{"compound": "TaW3C4", "space_group": "Pm-3m", "method": "DFT-PBEsol", "DOS near EF (about ±0.4 eV) [states/eV per atom]": 0.450, "isotropic shear modulus μ (Hill approximation) [GPa]": 170.8, "Young's modulus (Voigt–Reuss–Hill average) [GPa]": 445.8, "maximum zone-centre vibrational frequency of the computational cell [cm-1]": 633.9}
{"compound": "KNb4O5F", "space_group": "P4/mmm", "system": "C substituting for O (4-fold site), 1 in 15", "method": "DFT (r2SCAN)", "DOS near EF (about ±0.4 eV) [states/eV per atom]": 0.292}
{"compound": "dhcp aluminium", "method": "DFT-PBEsol", "remark": "doubtful", "DOS near EF (about ±0.4 eV) [states/eV per atom]": 0.445}
{"compound": "VTaNbC3", "space_group": "P3m1", "system": "neutral vanadium-on-Nb antisite, 24-site supercell", "method": "r2SCAN+rVV10", "DOS near EF (about ±0.4 eV) [states/eV per atom]": 0.410}
{"compound": "LaSb2As3", "space_group": "Amm2", "system": "under +1.5% of biaxial strain in the (10-10) plane (on the ordered crystal's own axes)", "method": "DFT-PBE", "DOS near EF (about ±0.4 eV) [states/eV per atom]": 0.395}
{"compound": "BaPtSi3", "space_group": "I4mm", "system": "neutral Ba vacancy, 25-atom cell", "method": "DFT-PBEsol", "remark": "doubtful: the average over energy may be far from the value at the Fermi level itself, and can even change the other way", "DOS near EF (about ±0.4 eV) [states/eV per atom]": 0.354}
{"compound": "Fe3Co", "space_group": "P4/mmm", "method": "DFT (LDA)", "DOS near EF (about ±0.4 eV) [states/eV per atom]": 0.617, "spin polarization near EF [%]": -9.22, "highest spin moment of any atom [μ_B]": 2.627}
{"compound": "CaTi2O4", "space_group": "Cmcm", "method": "DFT-PBEsol", "DOS near EF (about ±0.4 eV) [states/eV per atom]": 0.414}
{"compound": "Cd2SSe", "space_group": "R-3m", "system": "neutral Se-on-S antisite (Se_S), 28-site supercell", "method": "DFT (LDA)", "DOS near EF (about ±0.4 eV) [states/eV per atom]": 0.157}
{"compound": "Mg2CdAg3", "space_group": "P-3m1", "method": "r2SCAN+rVV10", "DOS near EF (about ±0.4 eV) [states/eV per atom]": 0.264}
{"compound": "TaNbCo6", "space_group": "Fm-3m", "system": "Zr replacing Ta (Zr_Ta), sublattice concentration 1/4", "method": "WC", "DOS near EF (about ±0.4 eV) [states/eV per atom]": 1.128}
{"compound": "ScCuSi", "space_group": "P31m", "system": "Ta substituting for Sc, 1 in 9", "method": "DFT-PBE", "DOS near EF (about ±0.4 eV) [states/eV per atom]": 0.301}
{"compound": "Sc3RuIr2P3", "space_group": "Amm2", "system": "As replacing P (As_P) (next to 4 Ir, 2 Ru and 3 Sc), x_As = 16.7%", "method": "DFT (r2SCAN)", "DOS near EF (about ±0.4 eV) [states/eV per atom]": 0.417}
{"compound": "Ag3Cu3Sn2", "space_group": "Pmm2", "system": "with -0.75% equibiaxial strain parallel to (100) in the ordered crystal's frame", "method": "DFT (LDA)", "DOS near EF (about ±0.4 eV) [states/eV per atom]": 0.258}
{"compound": "ZrNbC2", "space_group": "R-3m", "system": "neutral Nb vacancy (V_Nb), 28-site supercell", "method": "DFT (r2SCAN)", "DOS near EF (about ±0.4 eV) [states/eV per atom]": 0.240}
{"compound": "TaW3S4Se4", "space_group": "P3m1", "method": "PBE+D3(BJ)", "DOS near EF (about ±0.4 eV) [states/eV per atom]": 0.184}